Simulation summary

With GGA-PBEsol, we obtain for PbGe$_{3}$Te$_{8}$ (P422, #89) a formation energy of 0.01 eV per atom.

Calculations on Mo$_{3}$TaZr$_{2}$ (P2/m, #10) with DFT-LDA (remark: doubtful: it includes the strain energy of another functional's geometry) yield a formation energy of 0.05 eV per atom.